DFT results

When Na₂PbZn₂S₄ in C2/m, #12 is calculated with r²SCAN, the ΔHf is -0.95 eV per atom.

When V7InN2 in P4/mmm is calculated with MACE-MPA-0 (machine-learned potential), the cell volume per atom is 12.7 Å3/atom.

When HgZnSe₂ in Pmc2₁, #26 is calculated with PET-OMAD-S (machine-learned potential), the G_Hill is 18.95 GPa, the aggregate Young's modulus Y (VRH) is 51.04 GPa, the Hill-averaged Poisson ratio is 0.347, the longitudinal wave velocity of the polycrystalline aggregate is 3.410 km/s, the transverse acoustic velocity vT in polycrystalline form is 1.652 km/s and the Debye temperature from elastic wave velocities is 188.2 K.

We ran PET-OMat-S (machine-learned potential) on uranium diantimonide in Pa3̄, #205 and found that its energy per atom referenced to the Pnma structure is 448.0 meV/atom.

When Cu2BiSbS2F4 in Amm2 is calculated with DFT-LDA, the effective mass of electrons is 0.46 mₑ.

When AgInBi in R3m, #160 (on the lattice of AgInSb) is calculated with GGA-PBEsol (remark: doubtful: it relaxed to a cell whose proportions differ from the given one's by over 8%), the average DOS within approximately ±0.2 eV of the Fermi level is 0.403 states/eV per atom and the Fermi velocity averaged over the Fermi surface is 10.27 10⁵ m/s.

We ran r2SCAN+rVV10 on carbon dioxide in Pnma, #62 and found that its calculated lowest direct bandgap is 7.344 eV.

When Sc4AgNi2Hg in R-3m is calculated with r²SCAN, the ΔHf is -0.37 eV per atom.

When cubic tantalum(IV) carbide is calculated with TPSS, the average DOS within approximately ±0.2 eV of the Fermi level is 0.313 states/eV per atom and the Fermi velocity averaged over the Fermi surface is 9.530 10⁵ m/s.

When C₁₆H₁₅ in P1̄, #2 is calculated with rVV10 (remark: without LO-TO splitting), the highest Γ-point phonon frequency is 3091 cm^-1.

When Cd₄Sn₄Se₇Te in Pmm2, #25 is calculated with PET-OMat-S (machine-learned potential), the cell volume per atom is 32.3 Å3/atom.

We ran r²SCAN on Hg₃Zn₂S₅ in Cm, #8 and found that its ΔHf is -0.49 eV per atom.

When C₈H₆N₂O₂Se₄ in P1̄, #2 is calculated with r2SCAN+D3(BJ), the ΔHf is -0.10 eV per atom.

We ran GGA-PBEsol on Zr3TiBi4 in P3m1 (remark: without LO-TO splitting) and found that its highest Γ-point phonon frequency is 219 cm^-1.

We ran MACE-MPA-0 (machine-learned potential) on ScMn₂ in Fd3̄m, #227 (on the lattice of ScOs2) and found that its bulk modulus B0 is 36 GPa.

We ran GGA-PBEsol on TiV₂NbO₈ in P2/m, #10 (at 2.5 GPa) and found that its net spin moment is 0.25 μB per atom.